{"compound": "LaAu", "space_group": "Pm-3m", "method": "PET-OMat-S (machine-learned potential)", "elastic Debye temperature θD [K]": 160.6}
{"compound": "Nb₃AlN", "space_group": "Cmcm", "system": "lattice parameters set to Nb₃GaN values", "method": "DFT-r2SCAN", "elastic Debye temperature θD [K]": 510.0}
{"compound": "TiNbGe2Si2", "space_group": "F222", "method": "DFT-r2SCAN", "elastic Debye temperature θD [K]": 571.2}
{"compound": "IrBiTe", "space_group": "Pmn2₁", "method": "DFT-r2SCAN", "elastic Debye temperature θD [K]": 263.1}
{"compound": "AuInS₂", "space_group": "P4₂/m", "method": "DFT (LDA)", "remark": "doubtful: it relaxed to a cell whose proportions differ from the given one's by over 8%", "elastic Debye temperature θD [K]": 112.1}
{"compound": "Hf₃V₄N₇", "space_group": "C2/m", "method": "DFT-r2SCAN", "elastic Debye temperature θD [K]": 592.8}
{"compound": "Nb₃Ta₂W₃", "space_group": "Immm", "method": "DFT-PBEsol", "elastic Debye temperature θD [K]": 283.7}
{"compound": "DyFe₃B₂", "space_group": "P6/mmm", "method": "DFT-PBEsol", "elastic Debye temperature θD [K]": 429.3}
{"compound": "KIrSe₂", "space_group": "P-3m1", "method": "DFT-r2SCAN", "elastic Debye temperature θD [K]": 266.1}
{"compound": "Nb₈Pd", "space_group": "Fmmm", "method": "DFT-PBEsol", "elastic Debye temperature θD [K]": 329.7}
{"compound": "LuAg₂", "space_group": "P6/mmm", "method": "DFT-HSE06", "elastic Debye temperature θD [K]": 173.3}
{"compound": "Pt₂NiSn", "space_group": "P4/mmm", "method": "GAM", "elastic Debye temperature θD [K]": 321.2}